Computed values

## GaLa2Te (Cmcm)
PBEsol results
lowest optical phonon at the zone centre (negative if imaginary): 34.10 cm⁻¹

## Co3Mn2Si (Cmmm)
PBEsol results
lowest optical phonon at the zone centre (negative if imaginary): 137.5 cm⁻¹

## AgZrHf (I4mm), (110) facet, 9.0-Å-thick slab
r²SCAN+SOC results
remark: doubtful: it includes the strain energy of another functional's geometry
surface energy: 1.94 J/m²

## IrCs2OCl5 (Cmcm), F on the O site (F_{O}), 1 out of 4
r2SCAN results
net spin moment of the cell: 7 μB
largest spin moment on one atom: 0.847 μB

## AlCuSSe (I212121), Ga on the Al site (Ga_{Al}), 1 out of 8
HSE06 results
computed widest gap near the Fermi level: 2.483 eV
computed gap between filled and empty levels: 2.483 eV

## Al8Ir2V (Immm)
MACE-MPA-0 (machine-learned potential) results
lowest optical phonon at the zone centre (negative if imaginary): 101.4 cm⁻¹

## Rh4TiCa2As3 (P-4m2), Sb on the As site (Sb_{As}) (4-fold site), 1 out of 9
r²SCAN+rVV10 results
density of states within about 0.4 eV of the Fermi level: 0.575 states/eV per atom

## PtY3Mg3Si2 (P-62m)
PET-OMat-S (machine-learned potential) results
formation energy: -0.77 eV per atom

## Zn3NiPt (C2/c), (110) facet, 8.2-Å-thick slab
PBEsol results
work function: 4.56 eV

## wolframite TaInO4
SevenNet-0 (machine-learned potential) results
bulk modulus: 163 GPa
experimental value: bulk modulus = 179 GPa (wolframite)

## Ti2As (P31m)
OFR2 results
density of states within about 0.4 eV of the Fermi level: 0.976 states/eV per atom

## Ru3Ti5 (P4/mmm), (110) facet, 8.6-Å-thick slab
HSE06 results
density of states within about 0.2 eV of the Fermi level: 0.449 states/eV per atom

## Fe2O3, (100)-oriented slab, approximately 10 Å thick
PBEsol results
density of states within about 0.2 eV of the Fermi level: 0.673 states/eV per atom
spin polarisation near the Fermi level: -87.62 %
largest spin moment on one atom: 2.369 μB

## LaK2RbI6 (R3), neutral I vacancy defect (Vac_{I}) (site 2 of 2), 30 atoms/cell
r2SCAN results
mean outward shift of the defect site's first shell of neighbours: -0.205 Å
largest shift of a host atom: 0.700 Å

## isoferroplatinum (Pt3Fe), Zr on the Fe site (Zr_{Fe}), 1 out of 8
HSE06 results
remark: not the ground state
density of states within about 0.4 eV of the Fermi level: 0.357 states/eV per atom
spin polarisation near the Fermi level: -29.99 %
net spin moment of the cell: 37.55 μB
largest spin moment on one atom: 3.874 μB

## wurtzite GaP, Nb on the Ga site (Nb_{Ga}), 1 out of 18
r2SCAN results
substitution energy: 1.53 eV